- Ba<sub>3</sub>TaNbCrO<sub>9</sub> (space group P3m1): SevenNet-0 (machine-learned potential) max. Γ phonon freq. (computed cell) 696.1 cm-1
- HfZr5Cu10 (space group I4/mmm): MACE-MPA-0 (machine-learned potential) max. Γ phonon freq. (computed cell) 181.4 cm-1, energy relative to the composition-weighted average of Zr<sub>3</sub>Cu<sub>5</sub> and Hf<sub>3</sub>Cu<sub>5</sub> in their P4/mmm forms -1.382 meV atom⁻¹
- calcite-type ScBO<sub>3</sub> (space group R-3c): r²SCAN max. Γ phonon freq. (computed cell) 1235 cm-1
- Rb2TeBr2Cl2I2 (space group C2/m): PET-MAD-S 1.6 (machine-learned potential) max. Γ phonon freq. (computed cell) 250.0 cm-1, energy relative to the composition-weighted average of Rb<sub>2</sub>TeBr<sub>4</sub>I<sub>2</sub> and Rb<sub>2</sub>TeCl<sub>4</sub>I<sub>2</sub> in their I4/m forms -1.314 meV atom⁻¹
- SnPb3 (space group I-42d): PET-MAD-S 1.6 (machine-learned potential) max. Γ phonon freq. (computed cell) 109.4 cm-1
- Li<sub>8</sub>O<sub>2</sub>Br<sub>3</sub>Cl (space group Amm2): MACE-MPA-0 (machine-learned potential) max. Γ phonon freq. (computed cell) 561.5 cm-1, energy relative to the composition-weighted average of Li<sub>4</sub>OBr<sub>2</sub> and Li<sub>4</sub>OCl<sub>2</sub> in their I4/mmm forms 1.490 meV atom⁻¹
- LuScV<sub>3</sub>O<sub>8</sub> (space group Cm): SevenNet-0 (machine-learned potential) max. Γ phonon freq. (computed cell) 612.2 cm-1
- K<sub>2</sub>AuBr<sub>5</sub> (space group C2/m): SevenNet-l3i5+D3(BJ) (machine-learned potential) max. Γ phonon freq. (computed cell) 212.9 cm-1
- Hf3ZrV4C6N2 (space group Pm): GGA-PBEsol max. Γ phonon freq. (computed cell) 699.8 cm-1
- AlIn2Ga3As2Sb4 (space group C222): SevenNet-l3i5 (machine-learned potential) max. Γ phonon freq. (computed cell) 212.8 cm-1
- monoclinic CaSnZnCdO4 (space group Pm): SOGGA max. Γ phonon freq. (computed cell) 536.4 cm-1
- Pb8Sn2Se3S3Te4 (space group Amm2): MACE-MPA-0 (machine-learned potential) max. Γ phonon freq. (computed cell) 232.9 cm-1
- Rb<sub>2</sub>SnBr<sub>5</sub>Cl (space group I4mm): GGA-PBEsol max. Γ phonon freq. (computed cell) 274.1 cm-1, energy relative to the composition-weighted average of Rb<sub>2</sub>SnBr<sub>6</sub> and Rb<sub>2</sub>SnCl<sub>6</sub> in their Fm-3m forms 2.373 meV atom⁻¹
- Sc<sub>2</sub>Co<sub>3</sub>Au<sub>4</sub> (space group Fmmm): MACE-MPA-0 (machine-learned potential) max. Γ phonon freq. (computed cell) 210.3 cm-1
- TiAl<sub>2</sub>Cu<sub>2</sub> (space group R-3m): EAM (force field) max. Γ phonon freq. (computed cell) 252.0 cm-1
- Hg2Sn4TeSSe4 (space group Cmmm): PET-MAD-S 1.6 (machine-learned potential) max. Γ phonon freq. (computed cell) 154.1 cm-1
- BaPbFeNbO<sub>6</sub> (space group F-43m): CHGNet 0.3.0 (machine-learned potential) max. Γ phonon freq. (computed cell) 826.0 cm-1, energy relative to the composition-weighted average of Ba<sub>2</sub>FeNbO<sub>6</sub> and Pb<sub>2</sub>FeNbO<sub>6</sub> in their Fm-3m forms -2.442 meV atom⁻¹
- NbPtCuNi3 (space group R3m): SevenNet-0 (machine-learned potential) max. Γ phonon freq. (computed cell) 360.8 cm-1, energy relative to the composition-weighted average of NbPtCu<sub>4</sub> and NbPtNi<sub>4</sub> in their F-43m forms -24.32 meV atom⁻¹
- HfZrSe10 (space group Amm2): rVV10 max. Γ phonon freq. (computed cell) 282.1 cm-1, energy relative to the composition-weighted average of ZrSe<sub>5</sub> and HfSe<sub>5</sub> in their Cmcm forms 0.051 meV atom⁻¹
- Y<sub>2</sub>Ir<sub>6</sub>AlB<sub>3</sub> (space group P-6m2): PET-OMat-S (machine-learned potential) max. Γ phonon freq. (computed cell) 671.5 cm-1, energy relative to the composition-weighted average of YIr<sub>3</sub>B<sub>2</sub> and YIr<sub>3</sub>Al<sub>2</sub> in their P6/mmm forms 56.93 meV atom⁻¹
- PdPt<sub>3</sub>Ni<sub>4</sub>Sn<sub>8</sub> (space group I4mm): PET-OMat-S (machine-learned potential) max. Γ phonon freq. (computed cell) 206.1 cm-1
- Sc3UCu8Si8 (space group I4mm): PET-OMat-S (machine-learned potential) max. Γ phonon freq. (computed cell) 407.0 cm-1, energy relative to the composition-weighted average of UCu<sub>2</sub>Si<sub>2</sub> and ScCu<sub>2</sub>Si<sub>2</sub> in their P4/nmm forms 5.468 meV atom⁻¹
- HfZr<sub>3</sub>V<sub>4</sub>C<sub>6</sub>N<sub>2</sub> (space group Pm): GGA-PBEsol max. Γ phonon freq. (computed cell) 690.7 cm-1
- Rb<sub>2</sub>Tl<sub>4</sub>TaNbSe<sub>8</sub> (space group P-42m): PET-OMat-S (machine-learned potential) max. Γ phonon freq. (computed cell) 307.1 cm-1